Calculated properties

Calculations on L12 Ir3Sc with DFT (r2SCAN) yield a volume of 15 Å³ per atom.